Calculated properties

Zr4CN3 (Amm2) by LDA => V/N 12.1 A^3/atom
barium thioaluminate (BaAl2S4) (I422, tetragonal) by MACE-MPA-0+D3(BJ) (machine-learned potential) => V/N 24.9 A^3/atom